At the transition-state theory on PBEsol level, a single Ag adatom at a close-packed step of Rh(100) (remark: the same calculation in r2SCAN+rVV10 missed its lab check on barriers) shows a k_hop,down per path (T = 25 °C) of 0.37 s⁻¹, a k_hop,down per path (T = 100 °C) of 140 s⁻¹, a k_hop,down per path (T = 250 °C) of 120000 s⁻¹ and a k_hop,down per path (T = 400 °C) of 5.2e+06 s⁻¹.
At the transition-state theory on PBEsol with r²SCAN+rVV10's prefactor level, a single Bi adatom at a close-packed step of Pt(100) (remark: the same calculation in r2SCAN+rVV10 missed its lab check on barriers) shows a k_hop,down per path (T = 25 °C) of 1.1e-08 s⁻¹, a k_hop,down per path (T = 100 °C) of 0.00013 s⁻¹, a k_hop,down per path (T = 250 °C) of 5.4 s⁻¹ and a k_hop,down per path (T = 400 °C) of 2000 s⁻¹.
At the transition-state theory on RPBE with r²SCAN+rVV10's prefactor level, a single Mn adatom at an A step (with a square microfacet) of Cu(111) (remark: the same calculation in r2SCAN+rVV10 missed its lab check on barriers) shows a k_hop,down per path (T = 25 °C) of 16000 s⁻¹, a k_hop,down per path (T = 100 °C) of 680000 s⁻¹, a k_hop,down per path (T = 250 °C) of 4.8e+07 s⁻¹ and a k_hop,down per path (T = 400 °C) of 5.1e+08 s⁻¹.
At the transition-state theory on r²SCAN+rVV10 level, a lone Mg adatom at a square-microfaceted A step on Al(111) (remark: this method missed its lab check on barriers) shows a k_hop,down per path (T = 25 °C) of 7.7e+08 s⁻¹, a k_hop,down per path (T = 100 °C) of 3.9e+09 s⁻¹, a k_hop,down per path (T = 250 °C) of 2.5e+10 s⁻¹ and a k_hop,down per path (T = 400 °C) of 6.8e+10 s⁻¹.